Computed values

bare Cu(111) vs. methylated a-SiO<sub>2</sub> as a SiOCH model (2.8 nm⁻² Si-CH<sub>3</sub>, 1.4 nm⁻² OH), initial uptake of TaCl5 after the inhibitor (dimethylamino)trimethylsilane (100 Pa; a layer with a one-molecule gap in each cell wherever it stays, which leaves SiOCH with none), at 10 Pa precursor / transition-state theory on r²SCAN+rVV10 (no better than guessing on published processes) (remark: this method missed its lab check on sticking probabilities; first steps on ideal surfaces, not a film's selectivity; one patch of a glass that a learned potential made; the slab may have a lower form; this approach missed its lab check on selectivity) / log10 of the uptake rate on Cu(111) over that on SiOCH (250 °C) 1.3